Computed values

When thermal ALD of RuAl on Al/Ru-terminated RuAl(110) using Ru(CO)₅ and then Al(C₂H₅)₃ (doses: 10 Pa for 2 s then 100 Pa for 10 s, with 5 s purges) is calculated with a mean-field microkinetic model on rev-vdW-DF2 (worse than guessing on published processes) (remark: this model missed its lab check; growth from the precursor alone may be false; the model has no sink for the precursor's carbon, so any that stays limits growth; by-products leave only because the model's crowding weakens their binding; unlimited, CVD-like growth from an endless supply of gas, off the film's composition, with solid C favoured), the net Al growth per cycle (200 °C) is 71 atoms/nm² and the net Ru growth per cycle (200 °C) is 47 atoms/nm².

We ran a mean-field microkinetic model on r2SCAN+rVV10//rev-vdW-DF2 (worse than guessing on published processes) on thermal ALD of CuAl2 on Al-terminated θ-CuAl2(001) from Cu(acac)2, then AlH(CH3)2 (doses: 10 Pa for 2 s then 100 Pa for 10 s, with 5 s purges, acac: acetylacetonate) (remark: this model missed its lab check; the precursor already loosens a ligand as it lands; the model has no sink for the precursor's carbon, so any that stays limits growth; saturation is unsure, as dense layers rebuild the surface; growth, with solid Al2O3 favoured; the co-reactant alone keeps depositing its own metal; not yet steady) and found that its net Al growth per cycle (100 °C) is 3.7 atoms/nm² and its net Cu growth per cycle (100 °C) is 1.8 atoms/nm².

We ran a mean-field microkinetic model on RPBE//rev-vdW-DF2 (worse than guessing on published processes) on thermal ALD of CuAl on Al/Cu-terminated η2-CuAl(001) (axes b < c < a) from Cu(hfac)(vtms), then AlCl3, then H2 (doses: 10 Pa for 2 s then 100 Pa for 10 s then 100 Pa for 10 s, with 5 s purges, hfac: hexafluoroacetylacetonate, vtms: vinyltrimethylsilane, SiC5H12) (remark: this model missed its lab check; the precursor already loosens a ligand as it lands; the model has no sink for the precursor's carbon, so any that stays limits growth; saturation is unsure, as dense layers rebuild the surface; no growth of CuAl, with solid C favoured; that may be false, as this functional puts deposition too far uphill) and found that its net Al growth per cycle (400 °C) is -0.051 atoms/nm² and its net Cu growth per cycle (400 °C) is -0.051 atoms/nm².

We ran a mean-field microkinetic model on r2SCAN+rVV10//rev-vdW-DF2 (worse than guessing on published processes) on Al₃Sc deposition on Al₃Sc(111) (Al/Sc termination) by two-step thermal ALD with ScCl₃ dosed before AlH₃(N(CH₃)₃) (doses: 10 Pa for 2 s then 100 Pa for 10 s, with 5 s purges) (remark: this model missed its lab check; saturation is unsure, as dense layers rebuild the surface; the cycles deposit an excess of the co-reactant's metal, with solid AlN favoured; the co-reactant alone keeps depositing its own metal; not yet steady) and found that its net Al growth per cycle (400 °C) is 25000 atoms/nm² and its net Sc growth per cycle (400 °C) is 0.030 atoms/nm².

We ran a mean-field microkinetic model on rev-vdW-DF2 (worse than guessing on published processes) on a thermal (non-plasma) ALD process for NiAl on Al-terminated NiAl(100) with sequential cyclopentadienylnickel nitrosyl and Al(CH₃)₃ exposures (doses: 10 Pa for 2 s then 100 Pa for 10 s, with 5 s purges) (remark: this model missed its lab check; growth from the precursor alone may be false; the precursor already loosens a ligand as it lands; the model has no sink for the precursor's carbon, so any that stays limits growth; saturation is unsure, as dense layers rebuild the surface; no growth of NiAl, with solid C favoured; that may be false, as this functional puts deposition too far uphill) and found that its net Al growth per cycle (100 °C) is 0.00 atoms/nm², its net Ni growth per cycle (100 °C) is 0.00 atoms/nm², its net Al growth per cycle (200 °C) is 0.00 atoms/nm² and its net Ni growth per cycle (200 °C) is 0.00 atoms/nm².

We ran a mean-field microkinetic model on r2SCAN+rVV10//rev-vdW-DF2 (worse than guessing on published processes) on thermal atomic layer deposition of Ni₂Al₃ by sequential exposure of the Al-terminated Ni₂Al₃(101̄1) surface to Ni(Me-amd)2 and Al(CH₃)₃ (doses: 10 Pa for 2 s then 100 Pa for 10 s, with 5 s purges, Me-amd: N,N'-dimethylacetamidinate) (remark: this model missed its lab check; growth from the precursor alone may be false; the precursor already loosens a ligand as it lands; the model has no sink for the precursor's carbon, so any that stays limits growth; saturation is unsure, as dense layers rebuild the surface; no growth of Ni2Al3, with solid AlN favoured; that may be false, as this functional puts deposition too far uphill; not yet steady) and found that its net Al growth per cycle (100 °C) is 0.00 atoms/nm² and its net Ni growth per cycle (100 °C) is 0.017 atoms/nm².

When the TiAl thermal ALD recipe (substrate: Al-terminated γ-TiAl(110), pulse order: TiF₄, Al(CH₃)₂Cl, H₂) (doses: 10 Pa for 2 s then 100 Pa for 10 s then 100 Pa for 10 s, with 5 s purges) is calculated with a mean-field microkinetic model on optB88-vdW//rev-vdW-DF2 (worse than guessing on published processes) (remark: this model missed its lab check; saturation is unsure, as dense layers rebuild the surface; no growth of TiAl, with solid TiC favoured; that may be false, as this functional puts deposition too far uphill), the net Al growth per cycle (200 °C) is 0.0086 atoms/nm².

We ran a mean-field microkinetic model on RPBE//rev-vdW-DF2 (worse than guessing on published processes) on thermal ALD of CoAl on Al/Co-terminated CoAl(110) from Co(tmeda)Cl2, then AlH(CH3)2 (doses: 10 Pa for 2 s then 100 Pa for 10 s, with 5 s purges, tmeda: tetramethylethylenediamine) (remark: this model missed its lab check; the model has no sink for the precursor's carbon, so any that stays limits growth; the cycles deposit an excess of the co-reactant's metal, with solid C favoured; the co-reactant alone keeps depositing its own metal) and found that its net Al growth per cycle (400 °C) is 40 atoms/nm² and its net Co growth per cycle (400 °C) is 0.00 atoms/nm².

When thermal ALD of Al₃Ti on Al-terminated Al₃Ti(110) using Ti(CH₃)Cl₃, AlCl₃ and H₂ in sequence (doses: 10 Pa for 2 s then 100 Pa for 10 s then 100 Pa for 10 s, with 5 s purges) is calculated with a mean-field microkinetic model on r2SCAN+rVV10//rev-vdW-DF2 (worse than guessing on published processes) (remark: this model missed its lab check; growth from the precursor alone may be false; the model has no sink for the precursor's carbon, so any that stays limits growth; saturation is unsure, as dense layers rebuild the surface; no growth of Al3Ti, with solid TiC favoured; that may be false, as this functional puts deposition too far uphill; the amount may depend on the film's assumed reach; the outcome rests on a by-product's vapour pressure, which is very unsure), the net Al growth per cycle (200 °C) is 0.20 atoms/nm² and the net Ti growth per cycle (200 °C) is 0.13 atoms/nm².

We ran a mean-field microkinetic model on RPBE//rev-vdW-DF2 (worse than guessing on published processes) on thermal ALD of ZrAl3 on Al-terminated D023-ZrAl3(110) from Zr(N(CH3)2)4, then AlCl3, then H2 (doses: 10 Pa for 2 s then 100 Pa for 10 s then 100 Pa for 10 s, with 5 s purges) (remark: this model missed its lab check; growth from the precursor alone may be false; the model has no sink for the precursor's carbon, so any that stays limits growth; some by-products' volatility is assumed; saturation is unsure, as dense layers rebuild the surface; no growth of ZrAl3; that may be false, as this functional puts deposition too far uphill; not yet steady) and found that its net Al growth per cycle (200 °C) is -0.029 atoms/nm² and its net Zr growth per cycle (200 °C) is -0.0084 atoms/nm².